## TaNi$_{5}$ (#12)
r2SCAN meta-GGA results
density: 11.43 g/cm³
mean distance to the nearest neighbour: 2.489 Å
lattice constant a: 8.066 Å
lattice constant b: 3.541 Å
lattice constant c: 5.104 Å
β of the conventional cell: 109.0 °

## TiMoN (#31)
PBEsol+DMFT results
largest lasting moment of a d shell in the paramagnet: 0.098 μB
largest instantaneous moment of a d shell: 1.748 μB
mass enhancement of the quasiparticles: 1.153

## MgGa2SeSTe2 (P1)
BEEF-vdW results
computed band gap: 1.42 eV

## Ca2TeF2 (I4/mmm)
DFT-LDA results
remark: doubtful: it includes the strain energy of another functional's geometry
energy of formation: -3.16 eV/atom

## MgHf$_{2}$Pt$_{2}$ (#71)
revTPSS results
energy of formation: -0.73 eV/atom

## BaCu$_{2}$ (#227)
GGA-PBEsol results
energy of formation: 0.15 eV/atom

## Cu$_{2}$CdSiSTe$_{3}$ (#8)
DFT-LDA results
energy of formation: -0.15 eV/atom

## SnSTe (#12), -0.8% biaxial strain parallel to (100)
r²SCAN+rVV10 results
volume: 28.5 Å³/atom

## LaPtGe$_{3}$ (#107), uniaxially strained by +3% along [001], zero transverse strain
r2SCAN meta-GGA results
computed band gap: 0.00 eV

## MnTiF$_{6}$ (#148)
HSE06 hybrid DFT results
volume: 15.5 Å³/atom

## NaSnCl$_{3}$ (#36)
M08-HX results
computed band gap: 5.37 eV

## Ti8CuAgZn2 (I4/mmm)
DFT-LDA results
remark: doubtful: it includes the strain energy of another functional's geometry
energy of formation: -0.12 eV/atom

## Ga$_{4}$NP$_{2}$Sb (#156)
GGA-PBEsol results
remark: without LO-TO splitting
top optical phonon: 588 cm-1

## La$_{3}$Y$_{2}$LuSe$_{3}$S$_{3}$ (#8)
optB86b-vdW results
remark: doubtful: it includes the strain energy of another functional's geometry
energy of formation: -2.10 eV/atom

## Zr3NbPd8 (C2/m)
r2SCAN meta-GGA results
remark: without LO-TO splitting
top optical phonon: 202 cm-1

## Rb$_{2}$InGaH$_{4}$ (#38)
r2SCAN meta-GGA results
mean electron mass: 0.13 m_e

## Li$_{5}$BrI$_{4}$ (#139)
PET-MAD-S 1.6 (machine-learned potential) results
volume: 25.8 Å³/atom

## EuAgSeF (#129), uniaxially strained by +3% along [110], zero transverse strain
r2SCAN meta-GGA results
remark: without LO-TO splitting
top optical phonon: 274 cm-1

## Ruddlesden-Popper Sr$_{3}$Fe$_{2}$O$_{6}$, sheared by +3% between the [001] and [110] axes
WC results
remark: not the ground state
net moment: 0.80 μB/atom

## Cu$_{2}$O$_{3}$ (#43), at the lattice parameters of Ag$_{2}$O$_{3}$
PBEsol0 results
computed band gap: 1.96 eV

## BaCa$_{3}$Zn$_{2}$ (#99)
GGA-PBEsol results
density: 3.417 g/cm³
mean distance to the nearest neighbour: 3.179 Å
lattice constant a: 3.752 Å
lattice constant c: 13.40 Å
mean distance from the Ba site to its 13 nearest neighbours: 3.795 Å

## BaReN$_{3}$ (#63), at the lattice parameters of BaMnN$_{3}$
HISS+SOC results
computed band gap: 0.00 eV

## In4BiSb3S12 (Pm)
r²SCAN+D3(BJ)-ATM results
volume: 23.8 Å³/atom

## HfTiB$_{4}$ (#191), 1/1 superlattice
GGA-PBEsol results
remark: doubtful: two programs disagree under PBEsol
phonon-limited resistivity at 300 K: 5.7 μΩ cm